DFT results

Formula & Case & Method & Remark & Result \\
\hline
interstitial Zn in amorphous TaB2 & relaxed from the largest voids, mean over sites & PBEsol on r2SCAN geometries & the same calculation in r2SCAN missed its lab check; a learned potential made the glass; other atoms move most in some hops; single hops understate the barrier to diffusion & single-hop diffusion barrier, easiest hop 1.72 eV; E_sol at the saddle point of the easiest hop, referenced to bulk Zn 2.81 eV \\
interstitial Au in amorphous TaB2 & relaxed from the largest voids, mean over sites & DFT-r2SCAN & this method missed its lab check; a learned potential made the glass; other atoms move most in some hops; single hops understate the barrier to diffusion & single-hop diffusion barrier, easiest hop 2.11 eV; E_sol at the saddle point of the easiest hop, referenced to bulk Au 4.22 eV \\
interstitial Mg in amorphous ZrB2 & relaxed from the largest voids, mean over sites & DFT-r2SCAN & this method missed its lab check; a learned potential made the glass; single hops understate the barrier to diffusion & single-hop diffusion barrier, easiest hop 2.57 eV; E_sol at the saddle point of the easiest hop, referenced to bulk Mg 3.77 eV \\
interstitial Be in amorphous Ru50Zr50 & relaxed from the largest voids, mean over sites & DFT-r2SCAN & this method missed its lab check; a learned potential made the glass; some hops end in hardly any well; single hops understate the barrier to diffusion & single-hop diffusion barrier, easiest hop 1.14 eV \\